{"formula": "Mg2VO4", "sg": "Fd-3m", "case": "+1.2% shear strain between [001] and [110]", "xc": "LDA", "avg. NN distance r_NN [Å]": 1.871, "shortest V–neighbor distance in the first coordination shell [Å]": 1.798, "distance from V to its farthest first-shell neighbor [Å]": 1.802}
{"formula": "orthorhombic zinc gallium sulfide", "sg": "Aem2, orthorhombic", "xc": "PBE", "ΔE vs. I-4 order [meV/atom]": 13.57}